Calculated properties

Calculations on the Nb–N complex (Nb_Hf–N_O) in m-hafnium dioxide (charge -1, spin 1/2, on the O site with 4 Hf at a mean 2.20 Å, about C1 symmetry, nucleus: O with 2 Hf at 2.01 to 2.14 Å and 1 Nb at 2.05 Å, 2.05 Å from the atom with the most spin) with PBEsol on HSE06 geometries (remark: the sign means little, as η is near 1) yield a ¹⁷O nuclear quadrupole coupling e²Qq/h of -1.52 MHz.